| Formula | Symmetry | Case | experiment | Theory | Remark | Result |
|---|---|---|---|---|---|---|
| trigonal Zn₂HgCdSe₄ | P3m1 | - | - | DD-r²SCANH | - | computed band gap Eg 1.31 eV |
| Sr3Ag2Cd2P4 | P-3m1 | - | - | r²SCAN | - | elastic stiffness constant C13 30.14 GPa; elastic stiffness constant C33 89.74 GPa; elastic stiffness constant C44 33.48 GPa; Poisson's ratio from the Hill-averaged bulk and shear moduli 0.239; polycrystalline longitudinal sound velocity 4.601 km s⁻¹; polycrystalline transverse sound velocity 2.694 km s⁻¹ |
| monoclinic Nb₃Ta₃As₃Sb₂P | C2 | at 2 GPa | - | optB88-vdW | - | computed band gap Eg 0.00 eV |
| Ni5Al3 | Im-3m | - | - | PBEsol+DMFT | - | largest persistent d-electron local moment in the paramagnet 0.115 Bohr magnetons; largest instantaneous d-shell magnetic moment 1.027 Bohr magnetons; quasiparticle mass renormalization 1.356 |
| rhombohedral In₃Te₄ | R3̄m | +0.75% uniaxial strain along [1-100] | - | LDA | - | density of states N(E) averaged over approximately EF ± 0.2 eV 0.248 states/eV per atom; strain energy per atom 0.305 meV per atom; uniaxial stress (tension positive) 0.436 GPa |
| rhombohedral B₄PBiSb₂ | R3m | - | - | PET-MAD-S 1.6 (machine-learned potential) | - | heat of formation 0.35 eV atom⁻¹ |
| tetragonal Li₂Be₂PBi | P4mm | - | - | HSEsol | - | V/N 15.7 Å3/atom |
| Zn3Te2O | Cmc21 | - | - | PET-MAD-S 1.6 (machine-learned potential) | - | V/N 21.3 Å3/atom |
| rhombohedral Pd₃Mo | R3̄m | - | - | HSE | without LO-TO splitting | ω_max(Γ) 247 cm⁻¹ |
| Nb2Pd | I4/mcm | -1.6% biaxial strain in the (001) plane | - | MACE-MPA-0 (machine-learned potential) | - | strain energy per atom 9.059 meV per atom; ⟨σ∥⟩ (tension positive) -5.172 GPa |
| monoclinic Pb₃S₂I₂ | C2/m | - | - | r²SCAN+SOC | - | electron band mass 0.28 m0 |
| trigonal CuAgF₆ | P312 | - | - | r²SCAN | - | largest single-site spin moment (m_max) 1.058 Bohr magnetons |
| hexagonal NiBaO₃ | P6₃mc | - | - | GGA-PBEsol | - | minimum optical phonon frequency ω_min at the Γ point (imaginary modes negative) 40.78 cm⁻¹ |
| tetragonal InBSb₂ | P4̄m2 | -2% uniaxial strain along [100] | - | r²SCAN | - | minimum optical phonon frequency ω_min at the Γ point (imaginary modes negative) 25.62 cm⁻¹ |
| trigonal LaAl₂SiSn | P3m1 | - | - | r²SCAN | - | heat of formation -0.38 eV atom⁻¹ |
| trigonal InCdRbI₆ | P312 | - | - | SevenNet-l3i5 (machine-learned potential) | - | elastic stiffness constant C44 2.92 GPa; Poisson's ratio from the Hill-averaged bulk and shear moduli 0.324; polycrystalline longitudinal sound velocity 1.725 km s⁻¹; polycrystalline transverse sound velocity 0.880 km s⁻¹; Debye temperature ΘD from the average sound velocity 80.21 K |
| hexagonal NaBC | P6₃/mmc | -1.5% biaxial strain in the (0001) plane | - | r²SCAN+D3(BJ)-ATM | without LO-TO splitting | ω_max(Γ) 1150 cm⁻¹ |
| tetragonal Al₂CuLiSe₄ | I4̄2m | - | - | WC | - | electron band mass 0.18 m0 |
| KAlSeS | C2 | - | - | PBE0 | doubtful: it includes the strain energy of another functional's geometry | alloy formation enthalpy from the C2 parent compounds KAlS₂ and KAlSe₂ 6.906 meV per atom |
| NaLi2F3 | Immm | - | - | DD-r²SCANH+SOC | - | computed band gap Eg 13.54 eV |
| monoclinic Zn₂CdSeTe₂ | P2 | +2.4% uniaxial strain along [010], other dimensions held | - | SCAN+rVV10 | - | computed minimum vertical band gap 0.708 eV |
| trigonal Hg₂Zn₂SeTe₃ | P3m1 | - | - | r²SCAN | - | V/N 30.5 Å3/atom |
| rhombohedral Zn₅Mg₂S₇ | R3m | - | - | vdW-DF-cx | doubtful: it includes the strain energy of another functional's geometry | heat of formation -1.05 eV atom⁻¹ |
| rhombohedral SnS₂ | R3̄m | +0.8% biaxial strain in the (0001) plane | unstrained SnS2 (hexagonal, P-3m1): band gap = 2.3 eV | GGA-PBEsol | - | computed band gap Eg 1.24 eV |
| CaMgAsCl | R-3m | - | - | HSE06+D3 | - | minimum optical phonon frequency ω_min at the Γ point (imaginary modes negative) 65.42 cm⁻¹ |
| tetragonal SnMnZn | P4/nmm | - | - | r²SCAN | not the ground state | minimum optical phonon frequency ω_min at the Γ point (imaginary modes negative) 80.11 cm⁻¹ |
| Co2RuAl2 | C2/m | - | - | GGA-PBEsol | - | V/N 12.5 Å3/atom |
| tetragonal AlLiO₂ | I4̄2d | - | - | r²SCAN | without LO-TO splitting | ω_max(Γ) 773 cm⁻¹ |
| TaW | Fd-3m | - | - | LDA | without LO-TO splitting | ω_max(Γ) 201 cm⁻¹ |
| hexagonal PdVS₂ | P6̄m2 | - | - | PET-OMat-S (machine-learned potential) | - | minimum optical phonon frequency ω_min at the Γ point (imaginary modes negative) 96.73 cm⁻¹ |
| orthorhombic AgKRbSb | Ama2 | - | - | GGA-PBEsol | - | electron band mass 0.40 m0 |
| Ag3AsO4 | P-43n | +1% biaxial strain in the (001) plane | - | GGA-PBEsol | without LO-TO splitting | ω_max(Γ) 729 cm⁻¹ |